Au5AgLa2Ca (Amm2, #38) by vdW-DF2 (remark: doubtful: it includes the strain energy of another functional's geometry) → energy of mixing from CaLa2Ag6 and CaLa2Au6 in the P6/mmm structure -14.24 meV/atom